Simulation summary

Compound & Symmetry & Theory & Remark & Directionally averaged hole effective mass (harmonic mean) [m₀] & Largest on-site spin moment [μB] \\
\hline
TiMnO4 & P2/c & r2SCAN & not the ground state & 2.113 & 2.603 \\